Calculated properties

Q: What does PBEsol give for the (110) facet of CoPt8 (#139) (film 11.7 angstroms in thickness)?
A: The computed band gap is 0.00 eV.

Task: estimate the PBEsol result for the (101) facet of Fe5AlSi4 (#123) (film 10.8 angstroms in thickness).
Answer: work function 4.48 eV

Q: What does r2SCAN give for TaV2Ni (Ama2)?
A: The volume is 13.8 Å³ per atom.

Q: What does HSE12 give for HfPd6Zn5 (#65)?
A: The computed band gap is 0.00 eV.

Task: estimate the r2SCAN result for the (110) facet of HfTiCu (#129) (film 8.6 angstroms in thickness).
Answer: mean distance to the nearest neighbour 2.587 Å, distance between the film's outermost nuclei 6.651 Å and shortest distance between two atoms 2.517 Å

Task: estimate the HSE12s result for neutral antimony on the gallium site (Sb_Ga) (4-fold site) in Sr2Pt4Ga3Sb (#115) (30-atom simulation cell).
Answer: density of states within about 0.4 eV of the Fermi level 0.322 states/eV per atom

Task: estimate the HSE06 result for a neutral Cu vacancy (site 3 of 4) in Pt2NiCu9 (Cmmm) (24-atom cell, from the pure elements) (remark: doubtful: it includes the strain energy of another functional's geometry).
Answer: formation energy 1.36 eV

Q: What does optB88-vdW give for the (001) surface of RbTlAu2I4 (I222) (13.0 Å film) (remark: doubtful: the result may owe much to the strain of another method's geometry)?
A: The ionization potential is 5.97 eV.